aqueous conversion of [Ce(H3SiO4)(OH)(H2O)6]⁺ (square antiprismatic, doublet, ligand bound by 1 O, protonated at O ×3) to [Ce(H3SiO4)(OH)(H2O)4]⁺ (octahedral, doublet, ligand bound by 1 O, protonated at O ×3), balanced by liquid water; ligand, in any protonation state: silicate by LC-ωPBE-D3(BJ)/SMD//B3LYP-D4 with no outer waters (remark: not checked against measurements) => ΔG° at 25 °C -0.1 kJ/mol
the aqueous conversion of [Ba(OH)(H2O)7]⁺ (distorted dodecahedral, singlet) to [Ba(OH)(H2O)6]⁺ (capped octahedral, singlet), balanced by liquid water by LC-ωPBE-D3(BJ)/SMD//B3LYP-D4 with no outer waters (remark: not checked against measurements) => ΔG° at 25 °C -1.8 kJ/mol
the aqueous conversion of [Si(C3H2O4)2(OH)(H2O)]⁻ (octahedral, singlet, ligand bound by 4 carboxyl O) to [Si(C3H2O4)(C3H3O4)(OH)2]⁻ (trigonal bipyramidal, singlet, ligand bound by 3 carboxyl O, protonated at carboxyl O), balanced by liquid water; ligand, in any protonation state: malonate by ωB97M-V/SMD//B3LYP-D4 with no outer waters (remark: not checked against measurements) => ΔG° at 25 °C -9.3 kJ/mol
aqueous conversion of [Mn(OH)4(H2O)2]⁻ (octahedral, quintet) to [Mn(OH)4(H2O)]⁻ (square pyramidal, quintet), water in the balanced reaction taken as liquid by LC-ωPBE-D3(BJ)/SMD//B3LYP-D4 with no outer waters (remark: not checked against measurements; a structure keeps a stray imaginary mode) => ΔG° at 25 °C -14.1 kJ/mol
the aqueous conversion of [Co(OH)4(H2O)2]⁻ (octahedral, singlet) to [Co(OH)4(H2O)]⁻ (trigonal bipyramidal, quintet), balanced by liquid water by r2SCAN-D4/SMD//B3LYP-D4 with no outer waters (remark: not checked against measurements) => ΔG° at 25 °C -31.2 kJ/mol
aqueous conversion of [Ga(C3H2O4)(H2O)4]⁺ (octahedral, singlet, ligand bound by 2 carboxyl O) to [Ga(C3H3O4)(OH)(H2O)4]⁺ (octahedral, singlet, ligand bound by 1 carboxyl O, protonated at carboxyl O), balanced by liquid water; ligand, in any protonation state: malonate by ωB97M-V/SMD//B3LYP-D4 with no outer waters (remark: not checked against measurements) => ΔG° at 25 °C 20.0 kJ/mol
aqueous conversion of [Ca(HO2)(OH)(H2O)5] (capped octahedral, singlet, ligand bound by 1 OH, protonated at coordinated O) to [Ca(HO2)(OH)(H2O)5] (capped octahedral, singlet, ligand bound by 1 O, protonated at O), ligand, in any protonation state: peroxide by ωB97M-V/SMD//B3LYP-D4 with 12 explicit outer waters and a learned potential's vibrations (remark: not checked against measurements; unsure by about 10 kJ/mol) => ΔG° at 25 °C 19.0 kJ/mol
aqueous conversion of [La(C2H3O2)(H2O)8]²⁺ (tricapped trigonal prismatic, singlet, ligand bound by 1 carboxyl O) to [La(C2H3O2)(H2O)7]²⁺ (dodecahedral, singlet, ligand bound by 1 carboxyl O), balanced by liquid water; ligand, in any protonation state: acetate by r2SCAN-D4/SMD//B3LYP-D4 with no outer waters (remark: not checked against measurements) => ΔG° at 25 °C 7.6 kJ/mol
aqueous conversion of [Cu(NO3)(H2O)3] (tetrahedral, singlet, ligand bound by 1 O) to [Cu(NO3)(H2O)] (linear, singlet, ligand bound by 1 O), balanced by liquid water; ligand, in any protonation state: nitrate by LC-ωPBE-D3(BJ)/SMD//B3LYP-D4 with no outer waters (remark: not checked against measurements) => ΔG° at 25 °C -15.9 kJ/mol
aqueous conversion of [Ce(C2H3O2)(OH)(H2O)5]⁺ (distorted dodecahedral, doublet, ligand bound by 2 carboxyl O) to [Ce(C2H3O2)(OH)(H2O)4]⁺ (pentagonal bipyramidal, doublet, ligand bound by 2 carboxyl O), balanced by liquid water; ligand, in any protonation state: acetate by r2SCAN-D4/SMD//B3LYP-D4 with no outer waters (remark: not checked against measurements; Ce's f orbital was held fixed, which can move it by several kJ/mol) => ΔG° at 25 °C 4.5 kJ/mol
the aqueous conversion of [Ti(HCO3)(OH)3(H2O)2] (distorted octahedral, singlet, ligand bound by 1 O, protonated at O) to [Ti(CO3)(OH)2(H2O)2] (octahedral, singlet, ligand bound by 2 O), balanced by liquid water; ligand, in any protonation state: carbonate by r2SCAN-D4/SMD//B3LYP-D4 with no outer waters (remark: not checked against measurements) => ΔG° at 25 °C -3.3 kJ/mol
aqueous conversion of [PbF(H2O)3]⁺ (distorted seesaw, singlet) to [PbF(H2O)5]⁺ (pentagonal pyramidal, singlet), water in the balanced reaction taken as liquid by PBE0-D3(BJ)/SMD//B3LYP-D4 with no outer waters (remark: not checked against measurements) => ΔG° at 25 °C 19.2 kJ/mol
aqueous conversion of [FeCl5(H2O)]²⁻ (octahedral, sextet) to [FeCl5]²⁻ (trigonal bipyramidal, sextet), water in the balanced reaction taken as liquid by ωB97M-V/SMD//B3LYP-D4 with no outer waters (remark: not checked against measurements) => ΔG° at 25 °C -12.2 kJ/mol
the aqueous conversion of [Cu(CH2N5)2(H2O)3] (square pyramidal, doublet, ligand bound by 2 ring N) to [Cu(CH2N5)2(H2O)4] (octahedral, doublet, ligand bound by 2 ring N), balanced by liquid water; ligand, in any protonation state: 5-aminotetrazolate by ωB97M-V/SMD//B3LYP-D4 with no outer waters (remark: not checked against measurements) => ΔG° at 25 °C 9.4 kJ/mol
aqueous conversion of [WO(HO2)(O2)2(H2O)]⁻ (distorted pentagonal bipyramidal, singlet, ligand bound by 5 O, protonated at O) to [WO(HO2)(O2)2]⁻ (pentagonal pyramidal, singlet, ligand bound by 5 O, protonated at O), balanced by liquid water; ligand, in any protonation state: peroxide by r2SCAN-D4/SMD//B3LYP-D4 with no outer waters (remark: not checked against measurements; a structure keeps a stray imaginary mode) => ΔG° at 25 °C -0.3 kJ/mol
the aqueous conversion of [LaF5(OH)]³⁻ (octahedral, singlet) to [LaF5(OH)]³⁻ (trigonal prismatic, singlet) by ωB97M-V/SMD//B3LYP-D4 with 12 explicit outer waters and a learned potential's vibrations (remark: not checked against measurements; unsure by about 10 kJ/mol) => ΔG° at 25 °C 17.0 kJ/mol
aqueous conversion of [Pb(C3H4N2)(H2O)3]²⁺ (distorted seesaw, singlet, ligand bound by 1 ring N, protonated at ring N) to [Pb(C3H4N2)(H2O)2]²⁺ (trigonal pyramidal, singlet, ligand bound by 1 ring N, protonated at ring N), balanced by liquid water; ligand, in any protonation state: imidazole by PBE0-D3(BJ)/SMD//B3LYP-D4 with no outer waters (remark: not checked against measurements) => ΔG° at 25 °C 3.1 kJ/mol
aqueous conversion of [In(C4H5O6)(H2O)5]²⁺ (octahedral, singlet, ligand bound by 1 carboxyl O, protonated at alcohol O ×2 and carboxyl O) to [In(C4H5O6)(H2O)6]²⁺ (capped trigonal prismatic, singlet, ligand bound by 1 carboxyl O, protonated at alcohol O ×2 and carboxyl O), balanced by liquid water; ligand, in any protonation state: L-tartrate by LC-ωPBE-D3(BJ)/SMD//B3LYP-D4 with no outer waters (remark: not checked against measurements) => ΔG° at 25 °C 19.5 kJ/mol
aqueous conversion of [WO(O2)2(H2O)2] (distorted pentagonal bipyramidal, singlet, ligand bound by 4 O) to [WO(O2)2(H2O)] (pentagonal pyramidal, singlet, ligand bound by 4 O), balanced by liquid water; ligand, in any protonation state: peroxide by ωB97M-V/SMD//B3LYP-D4 with no outer waters (remark: not checked against measurements) => ΔG° at 25 °C 15.1 kJ/mol
aqueous conversion of [Zn(C2H7O7P2)(H2O)4]⁺ (octahedral, singlet, ligand bound by 2 phosphoryl O, protonated at alcohol O and phosphoryl O ×3) to [Zn(C2H7O7P2)(H2O)5]⁺ (octahedral, singlet, ligand bound by 1 phosphoryl O, protonated at alcohol O and phosphoryl O ×3), balanced by liquid water; ligand, in any protonation state: 1-hydroxyethane-1,1-diphosphonate by LC-ωPBE-D3(BJ)/SMD//B3LYP-D4 with no outer waters (remark: not checked against measurements) => ΔG° at 25 °C 5.1 kJ/mol
the aqueous conversion of [Ag(SO4)(H2O)3]⁻ (distorted tetrahedral, singlet, ligand bound by 1 sulfuryl O) to [Ag(SO4)(H2O)]⁻ (linear, singlet, ligand bound by 1 sulfuryl O), balanced by liquid water; ligand, in any protonation state: sulfate by LC-ωPBE-D3(BJ)/SMD//B3LYP-D4 with no outer waters (remark: not checked against measurements; a structure keeps a stray imaginary mode) => ΔG° at 25 °C -7.7 kJ/mol
aqueous conversion of [TiO(C2H6O7P2)(H2O)3] (distorted octahedral, singlet, ligand bound by 2 phosphoryl O, protonated at alcohol O and phosphoryl O ×2) to [Ti(C2H6O7P2)(OH)2(H2O)2] (octahedral, singlet, ligand bound by 2 phosphoryl O, protonated at alcohol O and phosphoryl O ×2), balanced by liquid water; ligand, in any protonation state: 1-hydroxyethane-1,1-diphosphonate by r2SCAN-D4/SMD//B3LYP-D4 with no outer waters (remark: not checked against measurements) => ΔG° at 25 °C 0.7 kJ/mol
aqueous conversion of [RuO2F(OH)(H2O)] (trigonal bipyramidal, triplet) to [RuOF(OH)3] (trigonal bipyramidal, singlet), water in the balanced reaction taken as liquid by r2SCAN-D4/SMD//B3LYP-D4 with no outer waters (remark: not checked against measurements) => ΔG° at 25 °C -6.7 kJ/mol
aqueous conversion of [WO2(C4H4O6)(OH)]⁻ (distorted octahedral, singlet, ligand bound by 1 alcohol O and 2 carboxyl O, protonated at alcohol O and carboxyl O) to [WO(C4H3O6)(OH)2]⁻ (octahedral, singlet, ligand bound by 2 alcohol O and 1 carboxyl O, protonated at carboxyl O), balanced by liquid water; ligand, in any protonation state: L-tartrate by ωB97M-V/SMD//B3LYP-D4 with no outer waters (remark: not checked against measurements) => ΔG° at 25 °C 3.4 kJ/mol
the aqueous conversion of [VOF3(OH)(H2O)]⁻ (distorted octahedral, singlet) to [VOF3(OH)]⁻ (square pyramidal, singlet), balanced by liquid water by r2SCAN-D4/SMD//B3LYP-D4 with no outer waters (remark: not checked against measurements) => ΔG° at 25 °C -4.1 kJ/mol
aqueous-phase transformation of the distorted octahedral complex [WO₂Cl(OH)(H₂O)₂] into the trigonal bipyramidal complex [WO₂Cl(OH)(H₂O)] (both singlets), water in the balanced reaction taken as liquid by ωB97M-V/SMD//B3LYP-D4 with no outer waters (remark: not checked against measurements) => ΔG° at 25 °C 19.1 kJ/mol
aqueous conversion of [Ge(HO2)2(OH)4]²⁻ (octahedral, singlet, ligand bound by 2 O, protonated at O ×2) to [GeO(HO2)2(OH)2]²⁻ (trigonal bipyramidal, singlet, ligand bound by 2 O, protonated at O ×2), balanced by liquid water; ligand, in any protonation state: peroxide by PBE0-D3(BJ)/SMD//B3LYP-D4 with no outer waters (remark: not checked against measurements) => ΔG° at 25 °C 15.7 kJ/mol
aqueous conversion of [Cu(C3H4N2)(OH)] (linear, singlet, ligand bound by 1 ring N, protonated at ring N) to [Cu(C3H3N2)(H2O)2] (T-shaped, singlet, ligand bound by 1 ring N), balanced by liquid water; ligand, in any protonation state: imidazole by ωB97M-V/SMD//B3LYP-D4 with no outer waters (remark: not checked against measurements) => ΔG° at 25 °C 32.7 kJ/mol
aqueous conversion of [Zn(C2H3O3)(H2O)4]⁺ (octahedral, singlet, ligand bound by 1 alcohol OH and 1 carboxyl O, protonated at coordinated alcohol O) to [Zn(C2H3O3)(H2O)5]⁺ (octahedral, singlet, ligand bound by 1 carboxyl O, protonated at alcohol O), balanced by liquid water; ligand, in any protonation state: glycolate by LC-ωPBE-D3(BJ)/SMD//B3LYP-D4 with no outer waters (remark: not checked against measurements) => ΔG° at 25 °C 9.2 kJ/mol
the aqueous conversion of [CuI(H2O)4]⁺ (square pyramidal, doublet) to [CuI(H2O)3]⁺ (square planar, doublet), balanced by liquid water by ωB97M-V/SMD//B3LYP-D4 with no outer waters (remark: not checked against measurements) => ΔG° at 25 °C 16.2 kJ/mol
aqueous conversion of [In(C4H4O6)(H2O)4]⁺ (octahedral, singlet, ligand bound by 1 alcohol O and 1 carboxyl O, protonated at alcohol O and carboxyl O) to [In(C4H5O6)(OH)(H2O)4]⁺ (octahedral, singlet, ligand bound by 1 carboxyl O, protonated at alcohol O ×2 and carboxyl O), balanced by liquid water; ligand, in any protonation state: L-tartrate by PBE0-D3(BJ)/SMD//B3LYP-D4 with no outer waters (remark: not checked against measurements) => ΔG° at 25 °C 15.7 kJ/mol
aqueous conversion of [Ru(C2O4)(H2O)4] (octahedral, singlet, ligand bound by 2 carboxyl O) to [Ru(C2O4)(H2O)5] (octahedral, singlet, ligand bound by 1 carboxyl O), balanced by liquid water; ligand, in any protonation state: oxalate by PBE0-D3(BJ)/SMD//B3LYP-D4 with no outer waters (remark: not checked against measurements) => ΔG° at 25 °C 32.2 kJ/mol